## amorphous In-Zn mixed oxide with a molar In-to-Zn ratio of 1:2, Zn atom (neighbours O at 1.88, 1.90 and 1.90 Å; nearest metal Zn at 2.83 Å; 2.55 Å from the defect) at an O vacancy (charge +2; the missing O was bonded to 3 In and 1 Zn; nearest metals In at 2.3 Å, Zn at 2.5 Å, In at 2.7 Å, In at 3.2 Å and In at 3.3 Å)
LAK ΔSCF on r2SCAN geometries results
remark: not checked against measurements; a learned potential made the glass; without the cell's charged background, about 0.2 eV higher per unit of positive charge
core-level Zn 2p binding-energy shift (relative to its element's mean in the defect-free film): 0.54 eV